Task: estimate the r2SCAN on HSE06 geometries result for N on O's site next to Sr on Hf's site in HfO2 (space group Pca21) (charge 0, spin 1/2, on the O site with 3 Hf at a mean 2.10 Å, about C1 symmetry, nucleus: Hf with 7 O at 2.02 to 2.34 Å, 2.97 Å from the atom with the most spin) (remark: the electron may be partly the host's own; the isotropic part lacks core polarization).
Answer: isotropic hyperfine coupling constant of ¹⁷⁷Hf 11.6 MHz and axial part (A∥ − A_iso)/2 of the ¹⁷⁷Hf hyperfine tensor 1.68 MHz